Calculated properties

Q: What does r²SCAN give for trigonal Cr2PdS6 (space group P-31m, no. 162) (at 2 GPa)?
A: The net magnetization is 0.51 μB per atom.